Compound	Case	Theory	Remark	Result
bare wurtzite ZnO(10-10)	F atom (in F4W; bonded to W; one of 3 alike) of the adsorbed product of the step WF5* → WF4* + F* (earlier: WF6 dissociates at its bond to F), coverage 0.75 per nm²	r2SCAN ΔSCF on r2SCAN+rVV10 geometries	its lab check passed, but had no case like this; the product may have lower forms; less sure, as electrons probably drifted into a level that the hole pulls down	F 1s core-level binding energy (CLBE, from the surface's pre-adsorption vacuum level, aligned to one measured peak) 690.52 eV
TiN(111) slab capped by a complete layer of NH in place of the next N plane	F atom (in F5W; bonded to W) of the adsorbed product of the step N-H* + WF6 → N-WF5* + HF, adsorbed at an areal density of 1.08/nm²	RPBE ΔSCF on r2SCAN+rVV10 geometries	its lab check passed, but had no case like this; an idealized termination; the product may have lower forms; a charge-transfer final state, so the main line may lie higher	F 1s binding energy (referenced to the Fermi level, calibrated to one measured line) 683.66 eV
fluorinated (-111) facet of m-HfO2 (θ_F = 18.3 nm⁻²)	surface F atom (bonded to Hf, and to Al of the adsorbate; 0.1 Å above the adsorbate-free surface's top heavy atom) beside intact adsorbed AlMe3, adsorbed at an areal density of 0.76/nm²	r2SCAN ΔSCF on r2SCAN+rVV10 geometries	its lab check passed, but had no case like this; the surface is metastable, as it has a lower form; partly dissociated, with a bond stretched by over 18%; at best metastable, as a reacted form is lower; a bond of the surface opens	F 1s core-level binding energy (CLBE, from the surface's pre-adsorption vacuum level, aligned to one measured peak) 693.12 eV
bare Co(0001)	F atom (bonded to 3 Co of the surface; one of 2 alike) of reacted SF4 (split into F2S (on Co) and 2 × F (on Co)), coverage 1.19 per nm²	RPBE ΔSCF on r2SCAN+rVV10 geometries	its lab check passed, but had no case like this; other products may be lower	F 1s binding energy (referenced to the Fermi level, calibrated to one measured line) 683.75 eV